Compound	Symmetry	System	Method	Remark	Isotropic ¹¹⁹Sn hyperfine coupling constant A_iso [MHz]	Anisotropic ¹¹⁹Sn hyperfine coupling constant b (A∥ = a + 2b) [MHz]
rutile SnO2	P42/mnm	Rh on Sn's site, charge 0, spin 1/2, about D2h symmetry, nucleus: Sn with 6 O at 2.05 to 2.10 Å, 3.7 Å from the atom with the most spin, mean of 4 alike	DD-PBE0 on HSE06 geometries	the isotropic part lacks core polarization	31.3	0.90